First-principles data

bare Co(0001) versus amorphous SiO2 with 4.1 OH per nm², initial uptake of HfCl4 after the inhibitor acetylacetone (enol) (100 Pa; a layer with a one-molecule gap in each cell wherever it stays), precursor at 10 Pa / transition-state theory on optB88-vdW//r2SCAN+rVV10 (no better than guessing on published processes) (remark: r2SCAN+rVV10 missed its lab check on sticking probabilities; first steps on ideal surfaces, not a film's selectivity; one patch of a glass that a learned potential made; the slab has a lower form; this approach missed its lab check on selectivity; uptake on Co(0001) may be too high) / orders of magnitude by which uptake on Co(0001) is faster than on SiO₂ at 150 °C 0.0 / orders of magnitude by which uptake on Co(0001) is faster than on SiO₂ at 250 °C 0.0 / orders of magnitude by which uptake on Co(0001) is faster than on SiO₂ at 350 °C -0.7